Calculated properties

| compound | space group | case | functional | result |
|---|---|---|---|---|
| ZrIrAs | Imm2 | - | SevenNet-l3i5 (machine-learned potential) | lowest optical phonon frequency at Γ (imaginary shown as negative) 33.63 cm-1 |
| PSb3Te4Y8 | No. 166 | neutral Y vacancy defect (v_Y) (next to 1 P, 2 Sb and 3 Te), supercell size: 32 atoms | PBEsol | average DOS within approximately ±0.4 eV of the Fermi level 0.320 states/eV per atom |